Computed values

amorphous In2O3, In atom (bonded to 5 O; 2.23 Å from the defect) at an O vacancy (charge +2; the missing O was bonded to 4 In; nearest metals In at 2.2 Å, In at 2.4 Å, In at 2.4 Å, In at 2.7 Å and In at 4.0 Å)
functional: HSE06 on r²SCAN geometries
remark: such values missed their lab check, which had only other elements; a learned potential made the glass
QCC C_Q for In-115: 128 MHz